Calculated properties

1. Ti2AlN (space group P63/mmc), neutral H interstitial, 32-atom cell, from the pure elements: DFT-LDA (remark: doubtful: it includes the strain energy of another functional's geometry) formation energy -0.38 eV
2. AuCa3 (space group Pnma): DFT (PBEsol) density of states within about 0.4 eV of the Fermi level 0.885 states/eV per atom
3. Pt2Sn3 (space group P63/mmc), (0001) surface, 19.5 Å film: DFT (PBEsol) density of states within about 0.2 eV of the Fermi level 0.400 states/eV per atom
4. Al3Pt2 (space group P-3m1), (10-10) surface, 7.3 Å film: DFT (PBE) work function 4.69 eV
5. Si4GeC3 (space group P-43m), neutral vacancy on the Ge sublattice (V_Ge), 32-atom cell: DFT (r2SCAN) (remark: doubtful) density of states within about 0.4 eV of the Fermi level 0.152 states/eV per atom
6. SnGeO4 (space group P21/c): hybrid DFT (HSE06) calculated smallest direct gap 2.603 eV
7. InBAsP (space group Pmn2_1), (100) surface, 7.4 Å film: PBE+D3(BJ) (remark: doubtful: it includes the strain energy of another functional's geometry) surface energy 0.81 J/m²
8. YAlPAs (space group Pmm2), S substituting for P, 1 in 8: DFT (PBEsol) substitution energy -1.05 eV
9. 4H-SiC, (10-10) surface, 10.7 Å film, hydrogen-capped: hybrid DFT (HSE06) ionization potential 5.61 eV
10. rhombohedral In2O3, (0001) surface, 9.7 Å film: HSE06@PBE electron affinity 4.82 eV [observed: In2O3 (Ia-3): electron affinity 4.3 eV]
11. Mg2PCl (space group P-6m2), S substituting for Cl, 1 in 8: DFT (PBEsol) (remark: doubtful) net spin moment of the cell 0.326 μB, largest spin moment on one atom 0.019 μB
12. BiSbS3 (space group Cm): PBEsol+D3(BJ) (remark: doubtful: it includes the strain energy of another functional's geometry) formation energy -0.41 eV per atom